Simulation summary

CsKLi2Sn2S4 (space group Cm) was studied in r2SCAN meta-GGA, where its electron effective mass m* equals 0.37 m_0.
SnCd3Te4 (space group I-42m) was studied in GGA-PBEsol, where its electron effective mass m* equals 0.24 m_0.
In2Al5P4As3 (space group R3m) was studied in GGA-PBEsol, where its electron effective mass m* equals 0.34 m_0.
Li2MgGeSe4 (space group I-4) was studied in GAM, where its electron effective mass m* equals 0.68 m_0.